Ni3PtSi4 (space group Amm2) was studied in GGA-PBE (remark: doubtful: it includes the strain energy of another functional's geometry), where its E_form equals -0.46 eV/atom.
Within PET-OMAD-S (machine-learned potential), NbAlC2 (space group P63mc) is found to have an elastic constant C44 of 60.43 GPa, a Hill-averaged Poisson ratio of 0.349, a polycrystalline longitudinal sound velocity of 6.937 km s⁻¹, a vt (polycrystal) of 3.340 km s⁻¹ and an elastic Debye temperature θD of 475.0 K.
Within SevenNet-0+D3(BJ) (machine-learned potential), ordered SnS0.5Se1.5 (space group C2/m) (+2% isotropic strain within the (100) plane) is found to have a mean atomic volume of 24.6 Å^3/atom.
Within r2SCAN+rVV10, InGaSe2 (space group P63mc) is found to have a reciprocal of the direction-averaged inverse hole effective mass of 0.247 m_0.
ordered MgSi0.25Ge0.75 (space group Amm2) was studied in GGA-PBE, where its density equals 3.663 g/cm^3, its mean nearest-neighbor separation equals 2.779 Å, its cell length a equals 4.333 Å, its lattice parameter b equals 7.912 Å, its lattice parameter c equals 9.075 Å and its mean distance between the magnesium site and the 4 closest atoms equals 2.877 Å.
NiPtCoFe (space group Pmmm) was studied in GGA-PBEsol, where its cell length a equals 3.587 Å, its lattice parameter b equals 3.609 Å, its lattice parameter c equals 3.682 Å, its density equals 12.84 g/cm^3 and its mean nearest-neighbor separation equals 2.544 Å.
ordered Hf0.5Zr0.25Ti0.25O2 (space group C222) was studied in PET-MAD-S 1.6+D3(BJ) (machine-learned potential), where its mean atomic volume equals 13.4 Å^3/atom.
ordered CdS0.5Se0.5 (space group Cm) (ordered, space group Cm, 56% unlike pairs) was studied in HSE06@PBE (remark: doubtful: the k-mesh, or the interpolation on it, may be too coarse), where its calculated band gap equals 1.63 eV.
Within PET-OMat-S (machine-learned potential), Zr3P2S3 (space group P-62m) is found to have an E_form of -1.17 eV/atom.
Experimentally, GaSb (zincblende, F-43m) has a formation enthalpy of -44 kJ/mol (298 K). rock-salt GaSb was studied in PBE+D3(BJ), where its E_form equals 0.02 eV/atom.
Within GGA-PBE, Fe3Co2 (space group R-3m) is found to have a net spin moment of 2.17 Bohr magnetons per atom.
L21 InCu2Lu was studied in r2SCAN meta-GGA, where its lowest q = 0 optical phonon frequency ν_opt (minus sign if imaginary) equals 108.1 1/cm.
FeW (space group Cmmm) (under uniaxial strain of +2% in the [001] direction) was studied in WC, where its net spin moment equals 0.00 Bohr magnetons per atom.
In the lab, PtO2 (P-3m1) shows a = 3.1, c = 4.14 Å and a density of 10.2 g/cm³. α-PtO2 (space group P-3m1) was studied in PBE+D3(BJ), where its cell length a equals 3.147 Å, its lattice parameter c equals 4.145 Å, its density equals 10.61 g/cm^3, its mean nearest-neighbor separation equals 2.045 Å, its shortest O–neighbor distance in the first coordination shell equals 2.045 Å and its largest O–ligand distance in the first coordination shell equals 2.045 Å.
NbHfCo4Si4 (space group Cmmm) was studied in GGA-PBE, where its DOS within ~0.2 eV of EF equals 0.500 states/eV per atom.
Within GGA-PBEsol, Na2ClF (space group P4/mmm) is found to have an electron effective mass of 0.47 m_0.